First-principles data

Mg4PtCu (space group I422), (100) surface, 12.8 Å film
functional: r²SCAN+D3(BJ)-ATM
remark: doubtful
density of states within about 0.2 eV of the Fermi energy: 0.335 states/eV per atom

intermetallic W3Ta2MoAl2 (space group Pm)
functional: HSE06
ΔHf: -0.2 eV per atom

ZrMo3S5Te3 (space group P3m1), neutral Te-on-S antisite defect (site 2 of 5), 36 atoms per supercell, pure elements as reference
functional: rVV10
defect formation energy: 0.8 eV

Ac2VAlO6 (actinium vanadium aluminum oxide) (space group Fm-3m)
functional: r2SCAN
cell length a: 7.826 Å